Computed values

Crystal	Space group	System	Theory	Result
NbGaF3	Pm-3m	-	RPA@r2SCAN	formation energy per atom -1.67 eV/atom
vanadium(IV) telluride (VTe2)	P63mc	+2.25% biaxial strain in the (0001) plane, other dimensions held	BEEF-vdW	DOS near E_F (about ±0.2 eV) 0.862 states/eV per atom; spin polarisation of the electronic states near the Fermi level 78.92 %; largest local magnetic moment (spin contribution) 1.421 Bohr magnetons; E(ε) − E(0) 6.928 meV atom⁻¹; average of the two in-plane principal stresses (tension taken as positive) 1.696 GPa